Cu substituting for Al at the asymmetric 31° grain boundary (-5 -3 4)/(-3 2 1) in θ-CuAl2, antisite coverage 1.81 atoms/nm², most stable arrangement identified by RPBE (remark: not checked against measurements) => segregation energy from a substitutional site in bulk CuAl2 (negative if bound) (mean per antisite atom) -0.60 eV